Formula & Symmetry & Functional & Remark & Formation energy referenced to the P2/m phases of La4O4SSe and La4O4TeSe [meV atom⁻¹] \\
\hline
La8O8TeSSe2 & C2/m & PBEsol+D3(BJ) & doubtful: it includes the strain energy of another functional's geometry & 11.03 \\